Simulation summary

When BaMn2SbP in I4mm is calculated with r2SCANh, the calculated bandgap is 1.02 eV.
We ran HSE06 on NaCrTe2 in P-3m1 and found that its calculated bandgap is 0.83 eV.
When PtHfTeSe6 in P3m1 is calculated with r2SCAN+rVV10, the calculated bandgap is 0.18 eV.
When Ta2Mo2O11 in R-3m is calculated with HSE06, the calculated bandgap is 4.06 eV.
When tetragonal TiFe₂ in I4/mmm is calculated with r2SCAN, the calculated bandgap is 0.00 eV.
When LiCu3Mn5O12 in I212121 is calculated with HSE06, the calculated bandgap is 0.89 eV.
We ran r2SCAN+U on AgCo2O4 in R-3m and found that its calculated bandgap is 1.14 eV.
We ran HSE06 on tetragonal Bi₂TcO₅ in P4/ncc and found that its calculated bandgap is 1.74 eV.
We ran r2SCAN+U on monoclinic Mn₂GeO₅ in C2/c and found that its calculated bandgap is 1.05 eV.
When rhombohedral SrYMgZr₂N₅ in R3m is calculated with HSE06, the calculated bandgap is 1.65 eV.
When triclinic Sr₃La₃Al₃Ti₂ReO₁₈ in P1̄ is calculated with HSE06, the calculated bandgap is 1.75 eV.
When rhombohedral MnFe₄N₅ in R3m is calculated with r2SCAN, the calculated bandgap is 0.00 eV.